DFT results

When In_Hg in AgHg2AlS4 (I-42m) (1 out of 8) is calculated with DFT-r2SCAN, the substitution energy E_sub is -0.36 eV.
We ran DFT-r2SCAN on the (001) surface of thallium monochloride (TlCl) (Fm-3m) (15.8 Å thick layer) and found that its ionization potential is 5.54 eV.